First-principles data

Within transition-state theory on HSE06-D3(BJ)//r2SCAN+rVV10, the reaction Ge-O-H* + InMe3 → Ge-O-InMe2* + CH4 (next cycle's ligand exchange; following O-H* + GeCl4 → O-GeCl3* + HCl and then O-GeCl3* + H2O → O-GeCl2(OH)* + HCl and then O-GeCl2(OH)* + H2O → O-GeCl(OH)2* + HCl and then O-GeCl(OH)2* + H2O → O-Ge(OH)3* + HCl; the grafted Ge is bonded to one O of the surface) on α-cristobalite SiO2(101) with a single-silanol density of 4.9 nm⁻² (1.63 nm² cell) (remark: r2SCAN+rVV10 missed its lab check on barriers) is found to have a log10 surface reaction rate constant (s⁻¹, from the adsorbed state, 300 °C) of 7.3 and a log10 surface reaction rate constant (s⁻¹, from the adsorbed state, 400 °C) of 8.1.
Within DFT (r2SCAN), an In atom (neighbours O at 2.03, 2.15, 2.19 and 2.25 Å; H at 1.78 Å; nearest metal Zn at 3.00 Å; 1.78 Å from the defect) at an O vacancy holding two H (charge 0; as two H on metals; the missing O was bonded to 1 In, 1 Ga and 2 Zn; nearest metals Ga at 1.8 Å, Zn at 2.1 Å, In at 2.4 Å, Zn at 2.6 Å and Ga at 3.3 Å) in amorphous In-Ga-Zn-O (In:Ga:Zn = 1:1:4) (remark: not checked against measurements; a learned potential made the glass; with the core hole its sign may differ) is found to have an initial-state contribution to the In 1s binding energy shift from the average over In atoms in the defect-free film of 0.34 eV and an initial-state chemical shift of the In 1s XPS binding energy from the same atom's defect-free value of 0.05 eV.
Interstitial palladium in hexagonal tungsten carbide (#187) was studied in PBEsol on r2SCAN geometries (remark: not checked against measurements), where its dissolution energy of Pd, referenced to bulk Pd equals 11.22 eV.
An N atom (bonded to 5 Ti at 2.07 to 2.20 Å; 3.1 Å from the defect's centre; in the electrode's outer plane) at N on O's site (1.9 Å into the amorphous Al2O3 from the electrode's outer plane) in a stack of TiN(001)/a-Al2O3/TiN(001) stack with 5.2 extra O atoms per nm² was studied in r2SCAN ΔSCF (remark: atoms' shifts narrowly missed their lab check; one small model of the interface; the stack has a lower, rebuilt form), where its N 1s core-electron binding energy (CEBE) from the Fermi level, with one-line calibration to experiment equals 396.40 eV and its N 1s XPS chemical shift from the mean line of the electrode interior in the defect-free stack equals -0.89 eV.
Be at the Σ5 (310)[001] symmetric tilt grain boundary in bcc Mo (one solute atom per 0.78 nm²) was studied in RPBE (remark: only its sign in r2SCAN was checked against measurements), where its Rice-Wang strengthening energy per solute atom (positive = strengthening, negative = embrittling), solute in its most stable site on either fracture surface equals -0.23 eV.
Within r2SCAN molecular dynamics, a recoiling W atom in tungsten diselenide (2H polytype, bonded to 6 Se, 150-atom cell at 0 K, at r2SCAN+rVV10's lattice, kicked along [-1 0.5 0.5 0.29], 24° from pointing at a bonded neighbour, on a line that passes 1.0 Å from the Se atom 2.3 Å ahead, one trajectory after a recoil of 35.7 eV) is found to have a PKA displacement at t = 1056.88 fs of 5.30 Å and a PKA displacement at t = 1589.38 fs of 3.42 Å.
Within rev-vdW-DF2//r2SCAN+rVV10, the etch step (*C)2(*CH)CH + Br(g) → (*C)2(*CH)C• + HBr(g) (Br• taking H) on 2×1 dimer-reconstructed diamond(100) surface, one H per dimer atom (1.01 nm² cell) (remark: not checked against measurements; without the halogen atom's spin-orbit coupling) is found to have an energy of reaction between the separated reactants and the separated products of 0.63 eV.
initially clean anatase TiO2(001) after adsorption of 7.0 HBr/nm² (1.28 nm² cell) was studied in r2SCAN+rVV10 (remark: a rebuilt layer, which a real surface needn't reach; from a provisional projection; the starting surface has a lower form), where its average ICOHP of the intact O–Ti back bonds before surface modification (lifted surface O bonded to 2 added H) equals -2.69 eV and its bond-averaged ICOHP after modification between a lifted surface O bound to 2 added H and the Ti neighbours to which it is still back-bonded equals -3.04 eV.
An Al atom (bonded to 3 O at 1.83 to 1.84 Å and 1 Al at 2.74 Å; 1.6 Å from the defect's centre; 4.3 Å into the amorphous Al2O3 from the interface at the Si face (0001) of 4H-SiC) at an O vacancy (charge 0; 2.9 Å into the amorphous Al2O3 from the interface at the Si face (0001) of 4H-SiC) in a stack of Al2O3/4H-SiC(0001) was studied in HSE06 ΔSCF (remark: atoms' shifts narrowly missed their lab check; one small model of the interface; the frozen core made Al's shifts 12% off in test molecules), where its XPS binding-energy shift of Al 2p from the same atom's defect-free value equals -1.05 eV.
Within PBEsol on HSE06 geometries, the manganese–phosphorus complex (Mn_Ga–P_N) in gallium nitride (charge +1, spin 3/2, about Cs symmetry, nucleus: Mn with 3 N at 1.88 to 1.89 Å and 1 P at 2.21 Å, part of the defect and with the most spin) (remark: transition-metal guests' couplings missed their lab check; the orbital term is left out, and may be large) is found to have an isotropic part of the manganese-55 hyperfine interaction of -71.4 MHz and a dipolar part T of the ⁵⁵Mn hyperfine interaction (A∥ = a_iso + 2T) of -8.81 MHz.
Within RPBE on r2SCAN geometries, Nb-site Zn in amorphous Ni60Nb40 (mean over sites) (remark: not checked against measurements; a learned potential made the glass; only 2 sites gave a value; sites were chosen for an easy hop of the host's atom) is found to have an impurity–vacancy binding energy with a neighboring V_Nb (positive values mean attraction) of -0.07 eV and a vacancy-mediated migration barrier into an adjacent Nb vacancy of 0.43 eV.
Within LAK on r2SCAN geometries, an O atom (of a hydroxyl; neighbours Ga at 2.02 Å (which has 6 O), Zn at 2.11 Å (3 O), Zn at 2.12 Å (4 O); H at 0.983 Å; 0.98 Å from the defect) at interstitial H (charge -1; as a hydroxyl; nearest metals Zn at 2.2 Å, Zn at 2.3 Å, Ga at 2.4 Å, Ga at 2.5 Å and Zn at 2.6 Å) in gallium zinc oxide (amorphous, 1 Ga per 1 Zn) (remark: such values missed their lab check; a learned potential made the glass; metals trap two of the electrons; includes a lasting rearrangement of the glass; the sign means little, as η is near 1) is found to have a ¹⁷O quadrupolar coupling constant C_Q of 5.12 MHz and an asymmetry ηQ of the quadrupole coupling tensor of 0.97.
One impact of a neutral 15 eV Ar atom on clean Si0.5Ge0.5(100)-p(2×2) surface with buckled dimers (incident along the normal, aimed at a point 0.1 Å from the highest Si atom, on a line that passes 0.10 Å from Si 0.9 Å below the top and 1.97 Å from Ge 3.1 Å below the top, slab at 0 K, depths below the host's highest atom, negative above it) was studied in r2SCAN molecular dynamics (remark: one trajectory, not a mean), where its kinetic energy of the impinging particle at a simulation time of 1.3 fs equals 15.02 eV, its kinetic energy of the impinging particle at a simulation time of 8.9 fs equals 14.94 eV, its kinetic energy of the impinging particle at a simulation time of 16.6 fs equals 14.43 eV, its kinetic energy of the impinging particle at a simulation time of 24.6 fs equals 12.39 eV, its kinetic energy of the impinging particle at a simulation time of 34.1 fs equals 3.90 eV and its kinetic energy of the impinging particle at a simulation time of 36.2 fs equals 2.39 eV.
single C atom on free-standing 1L h-BN with a four-atom vacancy of one B plus its three first neighbours (where it lands) was studied in HSE06-D3(BJ) on r2SCAN+rVV10 geometries (remark: bonds of the sheet break open), where its M_tot (spin) equals 2 μ_B and its calculated occupied–unoccupied gap at the Brillouin-zone centre (68-atom periodic sheet) equals 2.86 eV.
the gas-phase protolysis Al(CH3CH(CH3)O)(CH3)2 + CH3OH → Al(CH3O)(CH3)2 + CH3CH(CH3)OH was studied in transition-state theory with Eckart tunneling on PW6B95-D3(BJ)//ωB97X-D3(BJ) (remark: the same calculation in ωB97M-V missed its lab check on rates; overstated, as the saddle lies below the reactants), where its log10 k_HPL at 100 °C (k in cm³/molecule/s) equals -9.6, its log10 k_HPL at 200 °C (k in cm³/molecule/s) equals -9.7, its log10 k_HPL at 300 °C (k in cm³/molecule/s) equals -10.2 and its log10 k_HPL at 400 °C (k in cm³/molecule/s) equals -10.9.
Within r2SCAN+rVV10, one Cs atom on free-standing monolayer 1H-MoTe2 with O in place of one Te of the upper face (where it lands from below) (remark: this method missed its lab check) is found to have a Δz from the sheet mid-plane (positive upward) of -4.87 Å.